Computed values

Crystal  Space group  System  Functional  Remark  Result
monoclinic hafnium(IV) oxide  -  point defect Fe_i, charge -1, spin 1/2, about C1 symmetry, nucleus: Hf with 7 O at 2.04 to 2.25 Å, 4.43 Å from the atom with the most spin  hybrid DFT (HSE06)  -  N↑ − N↓ in the atom's Voronoi cell 0.005 electrons; d-projected spin magnetization within the atom's PAW sphere 0.004 electrons
4H-carborundum  P63mc, hexagonal  P_Si–O_i pair, 4H polytype, charge 0, spin 1/2, on the hexagonal site of Si, about Cs symmetry, nucleus: C with 4 Si at 1.88 to 1.89 Å, 4.43 Å from the atom with the most spin, mean of 2 alike  r²SCAN on HSE06 geometries  this charge is never the stable one  N↑ − N↓ in the atom's Voronoi cell 0.011 electrons
ordered Hf0.5Zr0.5O2  Pc, monoclinic  point defect Al_Hf, polar orthorhombic phase, Hf and Zr in alternate (001) planes, charge +1, spin 1, about C1 symmetry, nucleus: Hf with 7 O at 2.02 to 2.23 Å, 3.73 Å from the atom with the most spin  PBEsol on HSE06 geometries  a lower, rearranged state exists  N↑ − N↓ in the atom's Voronoi cell -0.011 electrons
elemental silicon (Si)  -  Zn_Si–Cu_i pair, charge 0, spin 1/2, about Cs symmetry, nucleus: Si with 3 Si at 2.34 to 2.36 Å, 1 Zn at 2.42 Å and 1 Cu at 2.64 Å, 3.93 Å from the atom with the most spin  PBEsol on HSE06 geometries  -  N↑ − N↓ in the atom's Voronoi cell 0.007 electrons
β-trisilicon tetranitride  -  C_N–C_N pair, charge -1, spin 1/2, on the N site with 3 Si at a mean 1.73 Å and the N site with 3 Si at a mean 1.73 Å, about C3h symmetry, nucleus: Si with 4 N at 1.73 to 1.74 Å, 4.35 Å from the atom with the most spin, mean of 6 alike  PBEsol on HSE06 geometries  this charge is never the stable one  N↑ − N↓ in the atom's Voronoi cell 0.001 electrons
sinoite (disilicon dinitride oxide)  -  Al_Si–V_N pair, charge -1, spin 1/2, about C1 symmetry, nucleus: Si with 1 O at 1.63 Å and 3 N at 1.70 to 1.73 Å, 2.95 Å from the atom with the most spin  PBEsol on HSE06 geometries  -  N↑ − N↓ in the atom's Voronoi cell 0.012 electrons
α-Al2O3  R-3c  Si on Al's site next to a vacancy of Al, charge +1, spin 3/2, about C3 symmetry, nucleus: Si with 6 O at 1.77 to 1.87 Å, part of the defect, 3.8 Å from the atom with the most spin  PBEsol on HSE06 geometries  the ground state is unsure  N↑ − N↓ in the atom's Voronoi cell -0.001 electrons
gallium monoarsenide (GaAs)  -  V_As–H_i pair, charge +1, spin 1/2, about Cs symmetry, nucleus: Ga with 4 As at 2.45 to 2.46 Å, 4.08 Å from the atom with the most spin  DD-PBE0 on HSE06 geometries  this charge is never the stable one  N↑ − N↓ in the atom's Voronoi cell 0.026 electrons
zinc-blende SiGe  F-43m  interstitial C, an ordered alloy, charge +1, spin 1/2, about C2v symmetry, nucleus: C with 2 Si at 1.84 Å and 1 Ge at 1.88 Å, part of the defect and with the most spin  hybrid DFT (HSE06)  sensitive to the k-mesh  N↑ − N↓ in the atom's Voronoi cell 0.585 electrons; net s-electron spin within the atom's projector augmented-wave sphere 0.019 electrons; atomic p spin population ρp (PAW sphere) 0.295 electrons
rutile SnO2  P42/mnm  Si on Sn's site, charge +1, spin 1/2, about C2v symmetry, nucleus: Sn with 6 O at 2.06 to 2.11 Å, 4.85 Å from the atom with the most spin  PBEsol on HSE06 geometries  -  N↑ − N↓ in the atom's Voronoi cell -0.001 electrons
quartz (silicon(IV) oxide)  P3221, trigonal  F_O–F_i pair, charge -1, spin 1/2, about C1 symmetry, nucleus: F with 1 Si at 1.67 Å, part of the defect, 2.8 Å from the atom with the most spin  PBEsol on HSE06 geometries  this charge is never the stable one  N↑ − N↓ in the atom's Voronoi cell 0.062 electrons